Simulation summary

At the PBEsol level, Zr₂PbCaO₆ (Pmm2) shows an average nearest-neighbor distance of 2.106 Å, an a-axis lattice constant of 4.060 Å, a b of 8.157 Å and a mean interatomic distance between zirconium and its 5 nearest neighbouring atoms of 2.050 Å. At the PBE level, a neutral In vacancy (VIn) in AlInCu₂O₄ (P3̄m1) (simulation box of 32 atoms) shows a theoretical widest DOS gap near the Fermi level EF of 1.161 eV and a theoretical energy of the lowest unoccupied state relative to the highest occupied state of 0.000 eV. According to AM05, a (0001)-oriented surface of AuMg₃ (P6₃/mmc) (17.1 Å thick) (remark: doubtful: it includes the strain energy of another functional's geometry) has a γ_surf of 0.9 J m-2. At the SCAN level, the (001) surface of beta-TaNO (P21/c) (7.6 Å film) shows an ionization energy of 7.2 eV. According to PBE, the (010) surface of FeB-type TiSi (Pnma) (3.6 Å film) (remark: doubtful: it includes the strain energy of another functional's geometry) has a γ_surf of 2.0 J m-2. At the LDA level, Mo₂Nb (Fmmm) shows a theoretical band-gap energy of 0.0 eV. According to LAK, TaTi₂Ge₃ (P2/c) has an average DOS within approximately ±0.4 eV of the Fermi level of 0.513 states/eV per atom. At the PET-MAD-S 1.6 (machine-learned potential) level, Nb2MoW3 (P3m1) shows an arithmetic mean of the Voigt and Reuss shear moduli of 86.17 GPa, an isotropic Young's modulus in the Voigt–Reuss–Hill (VRH) scheme of 223.7 GPa, a highest zone-center phonon frequency of the computed cell of 233.4 cm⁻¹ and a NbMo₂–NbW₂ mixing energy (P3̄m1 endmembers as reference) of 3.023 meV per atom. According to PET-OMAD-S (machine-learned potential), a (0 0 1)-oriented surface of gamma-tin(II) fluoride (10.3 Å thick) has a γ_surf of 0.2 J m-2. According to PBEsol, a (1 0 0)-oriented surface of Zn₆SeTe₅ (C2) (19.1 Å thick) has a CBM depth below vacuum of 3.7 eV. At the PBEsol+D3 level, a (112̄0)-oriented surface of HgZnSeTe (R3m) (8.6 Å thick) shows a CBM depth below vacuum of 4.1 eV. At the LDA level, a sheet of Hf₂SSe₃ (Pm) (number of layers: 2) shows a me* of 0.35 m0.